Computed values

La$_4$GeTe$_2$Se (space group P2/m) by r²SCAN+rVV10 -> electrons per atom (filled shells, Ge 4p) 3.0, band centre from the Fermi level (filled shells, Ge 4p) -1.53 eV, electrons per atom (filled shells, Te 5s) 1.6, band centre from the Fermi level (filled shells, Te 5s) -11.93 eV, electrons per atom (filled shells, Te 5p) 4.4, band centre from the Fermi level (filled shells, Te 5p) -3.64 eV
Sr$_8$Sb$_4$OF$_2$ (space group I4/mmm) by r²SCAN+rVV10 -> electrons per atom (filled shells, Sb 5s) 1.8, band centre from the valence band top (filled shells, Sb 5s) -8.08 eV, electrons per atom (filled shells, Sb 5p) 5.0, band centre from the valence band top (filled shells, Sb 5p) -1.14 eV, electrons per atom (filled shells, O 2p) 5.4, band centre from the valence band top (filled shells, O 2p) -3.11 eV
MoSbO$_5$ (space group P2$_1$/c) by r²SCAN+U -> magnetic moment 0.00 μB per atom
IrFeCa$_2$O$_6$ double perovskite by r²SCAN+U -> energy above hull 3 meV/atom, density 6.20 g/cm³, formation energy with spin-orbit coupling -2.175 eV/atom